First-principles data

crystal	case	functional	remark	Al 2p3/2 binding energy (referenced to the vacuum level of the adsorbate-free surface, calibrated to one measured line) [eV]
bare Si0.5Ge0.5(100), with buckled dimers (p(2×2))	Al atom (in C4H10AlO; bonded to O and C, and to Ge of the surface) of reacted AlMe2(OiPr) (split into C4H10AlO (on Ge and Si) and CH3 (on Si)), coverage 0.82 per nm²	r²SCAN ΔSCF on r²SCAN+rVV10 geometries	its lab check passed, but had no case like this; one random arrangement of the alloy; its calibration, in a metal, may not carry over; other products may be lower	79.12